First-principles data

Formula	Space group	System	Theory	Theoretical VBM–CBM gap [eV]
ZrP2O6H2	P-3m1, No. 164	(0001) in-plane biaxial strain of +0.8%	HLE17	4.59